Calculated properties

When LiNbRuSi (space group F-43m, No. 216) is calculated with LDA, the Poisson's ratio (Voigt–Reuss–Hill average) is 0.291, the speed of sound (longitudinal, polycrystalline) is 6.770 km s⁻¹, the v_t (polycrystal) is 3.675 km s⁻¹ and the Debye temperature Θ_D from the average sound velocity is 517.4 K.
We ran PBEsol on Sc₃Au₄ (space group I4/mmm, No. 139) (in the Sc₃Cu₄ lattice) and found that its C33 is 234.2 GPa, its C44 is 108.1 GPa and its Poisson's ratio (Voigt–Reuss–Hill average) is 0.353.
When BaCaPb (space group P4/nmm, No. 129) is calculated with N12, the V/N is 40 Å³ per atom.
When CaCuBi (space group P4/nmm, No. 129) is calculated with OFR2, the theoretical E_g is 0.0 eV.
We ran r2SCAN on BaFeSbO₆ (space group P312, No. 149) and found that its net magnetic moment μ is 0.3 μB per atom.
We ran r2SCAN on UAu₂Sn (space group R-3m, No. 166) (+2.25% axial strain in the [1-100] direction) and found that its near-Fermi-level density of states (DOS, window half-width ≈ 0.4 eV) is 0.528 states/eV per atom and its maximum site-projected spin moment is 2.404 μ_B.
When Y4Co2Sn5 (space group C2/m) is calculated with HSE06, the theoretical E_g is 0.0 eV.
We ran PBEsol+DMFT on Zr₃NbAl₂C₂ (space group P3m1, No. 156) and found that its largest lasting magnetic moment of any d shell in the paramagnetic regime is 0.091 μ_B, its instantaneous d-shell moment (maximum over sites) is 1.696 μ_B and its quasiparticle mass enhancement is 1.028.